With ωB97M-V//r2SCAN+rVV10, we obtain for the reaction AlH2* + F* + H2(g) → AlH3* + HF(g) at a top Al atom (originally bonded to 4 F and 2 O) on glassy AlOF (on a reconstructed surface, cell area 1.39 nm²) (remark: not checked against measurements; a state may be metastable; one site of one small amorphous model) an energy of reaction for ligand uptake of 3.43 eV. With RPBE//r2SCAN+rVV10, we obtain for the reaction Co(Me2amd)* + Cl* + H(Me2amd)(g) → Co(Me2amd)2* + HCl(g) (Me2amd = N,N'-dimethylacetamidinate) at a top Co atom (originally bonded to 5 Cl) on CoCl2(10-14) (1.49 nm² cell) (remark: not checked against measurements; another spin state is close in energy; its electronic state is in doubt) an energy of reaction for ligand uptake of 1.30 eV. With RPBE//r2SCAN+rVV10, we obtain for the reaction Zr(CH3)2* + F* + CH4(g) → Zr(CH3)3* + HF(g) at the added Zr atom (originally bonded to 6 F) on β-ZrF4(100) with one extra ZrF4 unit (1.54 nm² slab cell) (remark: not checked against measurements) an energy of reaction for ligand uptake of 1.50 eV. With rev-vdW-DF2//r2SCAN+rVV10, we obtain for the reaction Hf* + F* + Sn(acac)2(g) → Hf(acac)* + SnF(acac)(g) at a top Hf atom (originally bonded to already come out onto the surface, 6.3 Å from its site, and has 6 F) on fluorinated monoclinic HfO2(-111), with 18.3 F per nm² (in a rebuilt form of the surface, 1.31 nm² cell) (remark: not checked against measurements; the surface has many rebuilt forms, and lower ones may exist; the surface is metastable, as it has a lower form) an energy of reaction for ligand uptake of -1.01 eV. With ωB97M-V//r2SCAN+rVV10, we obtain for the reaction Ca* + Hhfac(g) → Ca(hfac)* + H* (on O) at a top Ca atom (originally bonded to 5 O) on adsorbate-free CaO(100) (1.37 nm² slab cell) (remark: not checked against measurements) an energy of reaction for ligand uptake of -3.14 eV. Calculations on the reaction Ti(hfac)* + Hhfac(g) → Ti(hfac)2* + H* (on O) at a top Ti atom (originally bonded to 5 O) on bare rutile TiO2(110) (1.15 nm² cell) with RPBE//r2SCAN+rVV10 (remark: not checked against measurements; a state may be metastable; sensitive to the slab's thickness) yield an energy of reaction for ligand uptake of 1.12 eV. With ωB97M-V//r2SCAN+rVV10, we obtain for the reaction Mg* + Cl* + H(Me2amd)(g) → Mg(Me2amd)* + HCl(g) (Me2amd = N,N'-dimethylacetamidinate) at a top Mg atom (originally bonded to 5 Cl) on (10-14) surface of MgCl2 (1.56 nm² slab cell) (remark: not checked against measurements) an energy of reaction for ligand uptake of 0.33 eV. With r2SCAN+rVV10, we obtain for the reaction Sc* + CO(g) → Sc(CO)* at a top Sc atom (originally bonded to 5 F) on ScF3(100) at its fivefold site (1.62 nm² slab cell) (remark: not checked against measurements) an energy of reaction for ligand uptake of -0.69 eV. Calculations on the reaction AlCl3* + CO(g) → AlCl3(CO)* at a top Al atom (originally bonded to 3 O) on pristine α-Al2O3(0001) (1.37 nm² slab cell) with ωB97M-V//r2SCAN+rVV10 (remark: not checked against measurements; a state may be metastable) yield an energy of reaction for ligand uptake of 2.37 eV. Calculations on the reaction Hf* + F* + CH4(g) → Hf(CH3)* + HF(g) at the added Hf atom (originally bonded to 6 F) on HfF4(100) plus one HfF4 unit (1.52 nm² slab cell) with rev-vdW-DF2//r2SCAN+rVV10 (remark: not checked against measurements) yield an energy of reaction for ligand uptake of 2.32 eV. Calculations on the reaction AlH2* + F* + H2(g) → AlH3* + HF(g) at a top Al atom (originally bonded to 5 F) on glassy AlF3 (1.39 nm² slab cell) with r2SCAN+rVV10 (remark: not checked against measurements; a state may be metastable; one site of one small amorphous model) yield an energy of reaction for ligand uptake of 2.35 eV. With RPBE//r2SCAN+rVV10, we obtain for the reaction Zn* + F* + Si(CH3)3(OCH3)(g) → Zn(OCH3)* + SiF(CH3)3(g) at a top Zn atom (originally bonded to 4 F and 1 O) on surface-fluorinated wurtzite ZnO(10-10), θ(F) = 11.9 nm⁻² (1.34 nm² slab cell) (remark: not checked against measurements; the surface is metastable, as it has a lower form) an energy of reaction for ligand uptake of -0.42 eV. With rev-vdW-DF2//r2SCAN+rVV10, we obtain for the reaction ZrCl2* + F* + SiCl4(g) → ZrCl3* + SiFCl3(g) at a top Zr atom (originally bonded to already come out onto the surface, 6.4 Å from its site, and has 6 F) on fluorinated monoclinic ZrO2(-111), with 18.0 F per nm² (in a rebuilt form of the surface, 1.33 nm² cell) (remark: not checked against measurements; the surface has many rebuilt forms, and lower ones may exist; the surface is metastable, as it has a lower form) an energy of reaction for ligand uptake of -0.22 eV. With ωB97M-V//r2SCAN+rVV10, we obtain for the reaction Zr* + F* + SiBr4(g) → ZrBr* + SiFBr3(g) at a top Zr atom (originally bonded to 6 F) on (100) surface of β-ZrF4 (1.54 nm² slab cell) (remark: not checked against measurements) an energy of reaction for ligand uptake of -0.26 eV. Calculations on the reaction La* + HCOOH(g) → La(HCOO)* + H* (on O) at a top La atom (originally bonded to 6 O) on clean (0001)-oriented surface of La2O3 in the hexagonal phase (1.20 nm² slab cell) with ωB97M-V//r2SCAN+rVV10 (remark: not checked against measurements) yield an energy of reaction for ligand uptake of -1.97 eV. Calculations on the reaction La(acac)2* + F* + Hacac(g) → La(acac)3* + HF(g) at a top La atom (originally bonded to 9 F) on (0001) surface of LaF3 (1.33 nm² slab cell) with r2SCAN+rVV10 (remark: not checked against measurements; a state may be metastable) yield an energy of reaction for ligand uptake of 0.50 eV. With ωB97M-V//r2SCAN+rVV10, we obtain for the reaction Ga(NMe2)2* + F* + Ga(NMe2)3(g) → Ga(NMe2)3* + GaF(NMe2)2(g) at a top Ga atom (originally bonded to 5 F) on GaF3(01-12) at its fivefold site (2.01 nm² cell) (remark: not checked against measurements; a state may be metastable) an energy of reaction for ligand uptake of -0.53 eV. With rev-vdW-DF2//r2SCAN+rVV10, we obtain for the reaction Zn* + F* + Hhfac(g) → Zn(hfac)* + HF(g) at the added Zn atom (originally bonded to 5 F) on ZnF2(110) plus one ZnF2 unit (1.65 nm² slab cell) (remark: not checked against measurements) an energy of reaction for ligand uptake of -0.73 eV. With RPBE//r2SCAN+rVV10, we obtain for the reaction Cu* + Cl* + H2(g) → CuH* + HCl(g) at a top Cu atom (originally bonded to 4 Cl) on CuCl2(001) (1.67 nm² cell) (remark: not checked against measurements; a lower magnetic state may exist; a state may be metastable; its electronic state is in doubt) an energy of reaction for ligand uptake of 0.09 eV. With ωB97M-V//r2SCAN+rVV10, we obtain for the reaction HfCl2* + F* + HCl(g) → HfCl3* + HF(g) at a top Hf atom (originally bonded to 6 F) on glassy HfOF2 (1.39 nm² slab cell) (remark: not checked against measurements; one site of one small amorphous model) an energy of reaction for ligand uptake of 0.29 eV. With rev-vdW-DF2//r2SCAN+rVV10, we obtain for the reaction GaCl3* + NH3(g) → GaCl3(NH3)* at a top Ga atom (originally bonded to 3 O) on bare β-Ga2O3(010) (1.37 nm² cell) (remark: not checked against measurements; a state may be metastable; the surface is metastable, as it has a lower form) an energy of reaction for ligand uptake of -0.83 eV. With rev-vdW-DF2//r2SCAN+rVV10, we obtain for the reaction Ni(acac)* + F* + Sn(acac)2(g) → Ni(acac)2* + SnF(acac)(g) at a top Ni atom (originally bonded to 5 F) on (110) surface of NiF2 (1.20 nm² slab cell) (remark: not checked against measurements; crowded by its periodic images) an energy of reaction for ligand uptake of 0.12 eV. With RPBE//r2SCAN+rVV10, we obtain for the reaction Sn(CH3)2* + F* + CH4(g) → Sn(CH3)3* + HF(g) at a top Sn atom (originally bonded to 6 F) on (001) surface of SnF4 (1.65 nm² slab cell) (remark: not checked against measurements; a state may be metastable) an energy of reaction for ligand uptake of -0.03 eV. Calculations on the reaction Ni* + CO(g) → Ni(CO)* at a top Ni atom (originally bonded to 5 Cl) on (10-14) surface of NiCl2 (1.44 nm² slab cell) with ωB97M-V//r2SCAN+rVV10 (remark: not checked against measurements) yield an energy of reaction for ligand uptake of -0.44 eV.